Computed values

* zinc-blende boron phosphide, silicon-on-boron substitution (Si$_\text{B}$), charge state +1, free-carrier scattering neglected, defect concentration 1 × 10²⁰ cm⁻³: r²SCAN + T-matrix and Boltzmann transport (remark: this method missed its lab check on dopants that give free carriers) LTC at room temperature with the defect modelled solely by its mass difference ΔM 357 W m⁻¹ K⁻¹, κ$_{L}$ (300 K, defect IFC perturbation only) 360 W m⁻¹ K⁻¹
* amorphous In-Ga oxide (In:Ga = 1:2), O atom (neighbours Ga at 1.91 Å (which has 4 O), Ga at 1.91 Å (4 O), Ga at 1.94 Å (5 O); 2.4 Å from the defect) at an O vacancy holding two H (charge +1; as two H on metals; the missing O was bonded to 1 In and 2 Ga; nearest metals Ga at 1.8 Å, In at 2.4 Å, In at 3.1 Å, Ga at 3.3 Å and Ga at 3.4 Å): LAK on r²SCAN geometries (remark: a learned potential made the glass; this form is never the stable one in HSE06) integrated s spin density within the atom's PAW sphere 0.003 electrons, l = 1 projected spin population in the atom's PAW augmentation sphere 0.034 electrons
* near-interfacial V_O with a neighboring 2 O → 2 N substitution in the a-SiO$_{2}$/a-InGaZnO$_{4}$ stack (model 2), 1.2 Å from interface 1 on the amorphous InGaZnO$_{4}$ side: HSE06 (remark: one site in one model) net spin polarization N↑ − N↓ in charge state +3 1 μ_B, largest Hirshfeld-projected spin on any one atom, an N atom, charge state +3 0.63 μ_B
* hydrogenated a-SiC containing 42 atom % H (Si$_{40}$C$_{44}$H$_{60}$ supercell), one NO molecule: r²SCAN+rVV10 (remark: not checked against measurements; the glass is a bond-switching model; the search can miss sites where the gas takes an electron or reacts) solution energy at the most stable site (relative to the free gas, negative if bound, median of 5 cells) -0.27 eV, median of the minimum-energy-site solution energies of 5 cells (ZPVE included, free gas as reference, negative means bound) -0.23 eV
* c-silicon, substitutional rhodium dopant (Rh$_\text{Si}$), M$_{tot}$ = 0 μ_B at q = +1, M$_{tot}$ = 1 μ_B at q = 0: HISS (remark: from an extrapolated curve; such barriers missed their lab check, and real ones can be far lower) classical electron trapping barrier from configuration-coordinate potential energy curves, defect charge +1 before capture 0.43 eV
* CH2C(C)CCHCHC adsorbed on Ru(0001): rev-vdW-DF2 (remark: this method missed its lab check) E$_{f}$ (vs. CH$_{4}$(g), H$_{2}$(g)) 6.70 eV
* [Cr(C$_{2}$H$_{7}$NO)(H$_{2}$O)$_{5}$]3+ in water, octahedral, quartet, ligand bound by 1 alcohol O, protonated at amine N; ligand, in any protonation state: ethanolamine: B3LYP-D4/C-PCM with no outer waters bond length from Cr to the ligand's alcohol O 1.842 Å, r$_{min}$(Cr–O$_{water}$) 2.022 Å, longest Cr–water bond distance 2.075 Å
* Si(001)-(2×1):H, reaction SiHCl(g) + H* → SiH2Cl* (insertion in a surface bond) at a surface Ge atom next to Si, 2.36 nm² simulation cell: r²SCAN+rVV10 (remark: not checked against measurements) E$_{ads}$ of the unreacted molecule (negative = bound) -0.96 eV, E(product) − E(separated reactants) -2.68 eV
* amorphous In-Ga-Zn oxide (In:Ga:Zn = 10:1:1), O atom (bonded to 3 In; 3.56 Å from the defect) at an O vacancy holding one H (charge +1; as H on metal; the missing O was bonded to 2 In and 1 Ga; nearest metals Ga at 2.0 Å, In at 2.4 Å, In at 2.7 Å, In at 3.1 Å and In at 3.3 Å): r2SCAN (remark: not checked against measurements; a learned potential made the glass; without the cell's charged background, about 0.2 eV higher per unit of positive charge; with the core hole its sign may differ) initial-state contribution to the O 1s binding energy shift from the average over O atoms in the defect-free film 0.25 eV, initial-state O 1s core-level binding energy shift relative to the same atom in the defect-free structure 0.16 eV
* amorphous In2O3, H atom (neighbours In at 1.88 Å (which has 4 O), In at 2.35 Å (4 O), In at 2.42 Å (5 O); nearest O at 2.86 and 2.89 Å) at an O vacancy holding one H (charge +1; as H on metal; the missing O was bonded to 3 In; nearest metals In at 2.2 Å, In at 2.2 Å, In at 2.3 Å, In at 3.8 Å and In at 3.8 Å): LAK on r²SCAN geometries (remark: such values missed their lab check, which had only other elements; a learned potential made the glass) ²H quadrupole coupling C_Q (eQV_zz/h) 0.042 MHz, quadrupolar asymmetry parameter η$_{Q}$ 0.36
* amorphous HfO$_{2}$ surface with an OH density of 6.7 nm⁻², reaction O-H* + Hf(OtBu)4 → O-Hf(OtBu)3* + tBuOH (Hf(OtBu)4 = tetrakis(tert-butoxo)hafnium) at a full inhibitor layer of trimethoxy(propyl)silane (bound by Si(nPr)(OMe)3 + H* → SiC5H13O2* + CH4O; 2.5 per nm²), 1.19 nm² supercell, gas pressure 10 Pa: transition-state theory on r²SCAN+rVV10 (remark: not checked against measurements; crowded by its periodic images; from a constrained structure, not a true saddle; one patch of a glass that a learned potential made; with estimated vibrations) log10 of the forward prefactor in s⁻¹ at 250 °C, with the adsorbed state as the initial state 8.8, log10(k/s⁻¹) from the adsorbed state at 250 °C -31.6
* SiC (polytype 4H, P63mc) with 7.6×10²⁰ cm⁻³ of Ga impurities at 1.56% occupancy of the Si sublattice, periodically repeated neutral dopants, h site coordinated by 4 C, r2SCAN lattice constants of the pristine host, site symmetry 3m, no SOC: HSE06 on r²SCAN geometries (remark: this method missed its lab check; another form is close in energy, and other methods may prefer it) calculated ΔE$_{g}$ on doping (host-like band edges) -0.088 eV
* In in place of one Si atom 3.1 Å below the Si-terminated PtSi(011) surface, axes b < a < c: rev-vdW-DF2 (remark: this method missed its lab check on pure metals) reaction energy of In-for-Si substitution by InH$_{3}$ gas, with 3/2 H$_{2}$(g) and solid Si as by-products -1.46 eV, energy of the impurity at this site relative to the same kind of site 5.1 Å deep (negative means more stable here) -0.01 eV
* amorphous In-Ga-Zn oxide (In:Ga:Zn = 2:2:1), metal with a share of the trapped electrons at interstitial H (charge -1; with two electrons trapped on metals): LAK on r²SCAN geometries (remark: such values missed their lab check; a learned potential made the glass; some sites may ionize in a larger cell; some sites aren't minima in HSE06; some sites include a lasting rearrangement of the glass; most sites are probably less stable than at charge +1) zinc-67 quadrupolar coupling magnitude C_Q averaged across 6 sites where the atom is zinc 24.4 MHz, minimum magnitude of the ⁶⁷Zn quadrupolar coupling constant C_Q over 6 sites where that atom is Zn 7.4 MHz, unsigned ⁶⁷Zn QCC (C_Q), max. over 6 Zn sites 32.9 MHz, 1σ dispersion in the magnitude of C_Q (e²qQ/h) for ⁶⁷Zn over 6 zinc sites 10.0 MHz, mean absolute ⁷¹Ga quadrupolar coupling constant C_Q over 10 sites where that atom is Ga 24.1 MHz, lowest gallium-71 quadrupolar coupling magnitude C_Q across 10 sites where the atom is gallium 16.7 MHz
* Pca2₁ Hf$_{0.5}$Zr$_{0.5}$O$_{2}$ with 6.25% Ge on the cation sites, Hf$_{15}$Zr$_{15}$Ge$_{2}$O$_{64}$ SQS supercell, one configuration, matched to the polar phase's (001) plane at 0% biaxial strain, own lowest-energy orientation: HSE06 on r²SCAN+rVV10 geometries (remark: not checked against measurements) relative energy with respect to the ferroelectric Pca2_1 film 0.0 meV per formula unit
* reactant complex (RC) for the addition reaction MoO$_{2}$I$_{2}$ + N$_{2}$H$_{4}$ → MoO(NH$_{2}$NH)(OH)I$_{2}$ in the gas phase, calculated as a singlet: r²SCAN-D4//ωB97X-D3(BJ) (remark: not checked against measurements) enthalpy change from the free reactants at 298 K -78.5 kJ mol⁻¹